* CuIn2AsSe2 [I-4m2]: r²SCAN+rVV10 density 5.71 g/cm³, energy above competing phases 9 meV/atom, cohesive energy 3.45 eV/atom
* Li4CaZn [P-6m2], (10-10) surface: RPBE adsorption energy of N by RPBE -1.09 eV
* Na₃SrNb₄O₁₂ [R3̄c, no. 167]: r2SCAN net magnetic moment 0.0 μB/atom
* Zn2Ga2S5 [C2]: r2SCAN bulk modulus 50 GPa